Calculated properties

Compound & Space group & System & Functional & Electron affinity [eV] \\
\hline
(010)-oriented MgPb3S3Se surface & Cm & t_film = 10.2 Å & HSE06 hybrid DFT & 3.7 \\
AgO3Se & P-1 & freestanding sheet, 1-layer & r²SCAN+D3(BJ) & 6.2 \\
(110)-oriented F4LiMn surface & P2_1/c & t_film = 8.5 Å & r²SCAN+rVV10 & 5.4 \\
(100)-oriented Mg2N2Zn surface & C2/m & t_film = 9.3 Å & BEEF-vdW & 3.8 \\